Co4Al3Fe intermetallic (space group #229), neutral vacancy on the Co sublattice, 32-atom cell by DFT (PBE) -> density of states within about 0.4 eV of the Fermi level 0.526 states/eV per atom, spin polarisation near the Fermi level 19.80 %, net spin moment of the cell 17.08 μB, largest spin moment on one atom 2.642 μB
Ag4In3Sn intermetallic (space group #25) by DFT (PBE) -> density of states within about 0.4 eV of the Fermi level 0.341 states/eV per atom
PtPdCd2 (space group C2/m), neutral Cd-on-Pt antisite, 36-atom cell by DFT (r2SCAN) -> density of states within about 0.4 eV of the Fermi level 0.390 states/eV per atom
Ta3CN2 (space group Cm), Hf substituting for Ta (6-fold site), 1 in 18 by DFT (PBE) -> density of states within about 0.4 eV of the Fermi level 0.256 states/eV per atom
KAu5 intermetallic (space group #191) by MS2 -> density of states within about 0.4 eV of the Fermi level 0.223 states/eV per atom
CaMgHf2P4 (calcium magnesium hafnium phosphide) (space group #123) by DFT-LDA (remark: doubtful) -> density of states within about 0.4 eV of the Fermi level 0.281 states/eV per atom
ScB2 (scandium diboride) (space group #65) by DFT-LDA -> density of states within about 0.4 eV of the Fermi level 0.304 states/eV per atom
α-strontium by DFT (PBE) -> density of states within about 0.4 eV of the Fermi level 1.278 states/eV per atom